At the DFT (PBEsol) level, orthorhombic Ca4MgTe5 in No. 71 shows a softest optical mode frequency at q = 0 (negative if unstable) of 51.02 cm^-1, a mean clamped-ion dielectric constant of 7.243 and a zero-frequency electronic refractive index (directional average) of 2.691.
At the HISS level, monoclinic Pd5Sn in No. 12 shows an electronic DOS in a window of about ±0.2 eV centered on the Fermi energy of 0.307 states/eV per atom.
According to PET-MAD-S 1.6 (machine-learned potential), monoclinic ZnCdSn2P2As2 in No. 5 (uniaxial strain ∥ [001]: +3%) has a total energy per atom referenced to zero strain of 3.658 meV/atom and a uniaxial stress (tension positive) of 1.593 GPa.
According to r²SCAN+SOC, orthorhombic Ag8In3Sn in No. 44 has an electronic DOS in a window of about ±0.4 eV centered on the Fermi energy of 0.265 states/eV per atom.
According to PBE0, orthorhombic Na2AgCl3 in No. 71 (remark: without LO-TO splitting) has an ω_max(Γ) of 179 cm^-1.
According to DFT (PBEsol), ZrTi2CuO in I4/mcm has a resistivity ρ at 300 K of 68.7 μΩ cm.
At the DFT (r2SCAN) level, orthorhombic LaNi4Ge in No. 65 shows a unit-cell edge length a of 5.173 Å, a unit cell dimension b of 8.406 Å, a lattice parameter c of 4.014 Å, a crystal density of 8.492 g/cm^3 and an average nearest-neighbor distance of 2.512 Å.
At the SG4 level, cubic perovskite CsYbCl3 in Pm-3m (+2.4% uniaxial strain along [110], other dimensions held) (remark: without LO-TO splitting) shows an ω_max(Γ) of 231 cm^-1.
According to MS-PBEl, tetragonal Ti2NbSi2 in No. 127 has an electronic DOS in a window of about ±0.2 eV centered on the Fermi energy of 0.464 states/eV per atom.
At the DFT (PBEsol) level, trigonal ordered Si0.5Sn0.5 in No. 156 (under biaxial strain of +2.4% in the (10-10) plane, other dimensions fixed) (remark: doubtful) shows an electron-phonon coupling strength λ of 0.292 and a conduction-electron mean free path at room temperature of 9.218 nm.
According to DFT (r2SCAN), BaPt4Cd in F-43m (+1% biaxial strain in the (001) plane) (remark: without LO-TO splitting) has an ω_max(Γ) of 192 cm^-1.
At the hybrid DFT (HSE06) level, trigonal Co2AlGe2 in No. 164 ((0001)-plane biaxial strain: -1%) shows an average volume per atom of 12.8 A^3/atom.